Simulation summary

aqueous equilibrium [MoO3(OH)]⁻ + C2H2O4 ⇌ [MoO2(C2O4)(OH)(H2O)]⁻, ligand, in any protonation state: oxalate by ωB97M-V/C-PCM//B3LYP-D4 with no outer waters (remark: not checked against measurements, and ωB97M-V/SMD's mean absolute error on binding constants is 8.1 log units) -> log K at 25 °C 9.7
substitution step from [MoO$_{2}$(OH)$_{2}$(H$_{2}$O)] + C$_{4}$H$_{6}$O$_{5}$ to [MoO$_{2}$(C$_{4}$H$_{4}$O$_{5}$)(H$_{2}$O)$_{2}$] + H$_{2}$O in water, ligand, in any protonation state: L-malate by ωB97M-V/SMD//B3LYP-D4 with 12 explicit outer waters (remark: not checked against measurements, and ωB97M-V/SMD's mean absolute error on binding constants is 1.8 log units) -> log K at 25 °C 4.5, Δ$_{r}$G° at 25 °C -25.7 kJ/mol
the aqueous equilibrium [TiO(H2O)5]²⁺ + Cl⁻ + H⁺ ⇌ [TiCl(OH)(H2O)4]²⁺ + H2O by ωB97M-V/SMD//B3LYP-D4 with 12 explicit outer waters (remark: not checked against measurements, and ωB97M-V/SMD's mean absolute error on binding constants is 1.8 log units) -> log K at 25 °C -2.3, Δ$_{r}$G° at 25 °C 13.1 kJ/mol
aqueous ligand exchange reaction [SiO(H$_{2}$SiO$_{4}$)(OH)$_{2}$]²⁻ + H$_{4}$SiO$_{4}$ → [SiO(H$_{2}$SiO$_{4}$)(H$_{3}$SiO$_{4}$)(OH)]²⁻ + H$_{2}$O, ligand, in any protonation state: silicate by ωB97M-V/SMD//B3LYP-D4 with no outer waters (remark: not checked against measurements, and ωB97M-V/SMD's mean absolute error on binding constants is 8.1 log units) -> log K at 25 °C 6.9, Δ$_{r}$G° at 25 °C -39.6 kJ/mol
1:1 reaction of aqueous [WO$_{2}$F$_{4}$]²⁻ with dissolved HF yielding [WOF$_{5}$(OH)]²⁻ by PBE0-D3(BJ)/SMD//B3LYP-D4 with 12 explicit outer waters (remark: not checked against measurements, and ωB97M-V/SMD's mean absolute error on binding constants is 1.8 log units) -> log K at 25 °C -12.1
[VO$_{2}$Cl(OH)]⁻(aq) + Cl⁻(aq) + H⁺(aq) ⇌ [VO$_{2}$Cl$_{2}$]⁻(aq) + H$_{2}$O by ωB97M-V/SMD//B3LYP-D4 with no outer waters and a literature proton hydration energy (remark: not checked against measurements, and ωB97M-V/SMD's mean absolute error on binding constants is 8.1 log units) -> log K at 25 °C 4.5, Δ$_{r}$G° at 25 °C -25.7 kJ/mol
ligand substitution in water ([VO$_{2}$(H$_{2}$O)$_{4}$]⁺ + C$_{3}$H$_{4}$O$_{4}$ ⇄ [VO$_{2}$(C$_{3}$H$_{4}$O$_{4}$)(H$_{2}$O)$_{3}$]⁺ + H$_{2}$O), ligand, in any protonation state: malonate by ωB97M-V/C-PCM//B3LYP-D4 with no outer waters (remark: not checked against measurements, and ωB97M-V/SMD's mean absolute error on binding constants is 8.1 log units) -> log K at 25 °C -1.1
aqueous ligand exchange reaction [SiO$_{2}$(OH)$_{2}$]²⁻ + H$_{4}$SiO$_{4}$ → [SiO(H$_{2}$SiO$_{4}$)(OH)$_{2}$]²⁻ + H$_{2}$O, ligand, in any protonation state: silicate by PBE0-D3(BJ)/SMD//B3LYP-D4 with no outer waters (remark: not checked against measurements, and ωB97M-V/SMD's mean absolute error on binding constants is 8.1 log units) -> log K at 25 °C 10.6
the aqueous equilibrium [WO2(OH)2(H2O)2] + C2H5NO2 ⇌ [WO2(C2H4NO2)(OH)(H2O)] + 2 H2O, ligand, in any protonation state: acetohydroxamate by r²SCAN-D4/SMD//B3LYP-D4 with 12 explicit outer waters (remark: not checked against measurements, and ωB97M-V/SMD's mean absolute error on binding constants is 1.8 log units) -> log K at 25 °C 6.3
the aqueous equilibrium [TaO(OH)3(H2O)2] + C6H6O2 ⇌ [Ta(C6H4O2)(OH)3(H2O)] + 2 H2O, ligand, in any protonation state: catecholate by PBE0-D3(BJ)/SMD//B3LYP-D4 with 12 explicit outer waters (remark: not checked against measurements, and ωB97M-V/SMD's mean absolute error on binding constants is 1.8 log units) -> log K at 25 °C 7.6
the aqueous equilibrium [TaF4(OH)2]⁻ + HF ⇌ [TaF5(OH)]⁻ + H2O by PBE0-D3(BJ)/SMD//B3LYP-D4 with no outer waters (remark: not checked against measurements, and ωB97M-V/SMD's mean absolute error on binding constants is 8.1 log units) -> log K at 25 °C 7.7
formation of [WF$_{7}$]⁻ and H$_{2}$O from [WF$_{6}$(OH)]⁻ and HF in aqueous media by LC-ωPBE-D3(BJ)/SMD//B3LYP-D4 with no outer waters (remark: not checked against measurements, and ωB97M-V/SMD's mean absolute error on binding constants is 8.1 log units) -> log K at 25 °C 2.7
substitution step from [TaO(OH)$_{3}$(H$_{2}$O)$_{2}$] + CH$_{4}$N$_{2}$O to [Ta(CH$_{4}$N$_{2}$O)(OH)$_{5}$] + H$_{2}$O in water, ligand, in any protonation state: urea by ωB97M-V/SMD//B3LYP-D4 with 12 explicit outer waters (remark: not checked against measurements, and ωB97M-V/SMD's mean absolute error on binding constants is 1.8 log units) -> log K at 25 °C 1.0, Δ$_{r}$G° at 25 °C -5.8 kJ/mol
the aqueous equilibrium [MoO3(OH)]⁻ + HF + H2O ⇌ [MoO3F(H2O)2]⁻ by r²SCAN-D4/SMD//B3LYP-D4 with 12 explicit outer waters (remark: not checked against measurements, and ωB97M-V/SMD's mean absolute error on binding constants is 1.8 log units) -> log K at 25 °C -0.5
aqueous equilibrium [MoO3(H3SiO4)]⁻ + H4SiO4 ⇌ [MoO2(H3SiO4)2(OH)]⁻, ligand, in any protonation state: silicate by ωB97M-V/SMD//B3LYP-D4 with 12 explicit outer waters (remark: not checked against measurements, and ωB97M-V/SMD's mean absolute error on binding constants is 1.8 log units) -> log K at 25 °C -3.9, Δ$_{r}$G° at 25 °C 22.3 kJ/mol
the aqueous equilibrium [Hf(OH)2(H2O)6]²⁺ + C2H4O2 ⇌ [Hf(C2H3O2)(OH)(H2O)4]²⁺ + 3 H2O, ligand, in any protonation state: acetate by ωB97M-V/SMD//B3LYP-D4 with no outer waters (remark: not checked against measurements, and ωB97M-V/SMD's mean absolute error on binding constants is 8.1 log units) -> log K at 25 °C 6.3, Δ$_{r}$G° at 25 °C -36.2 kJ/mol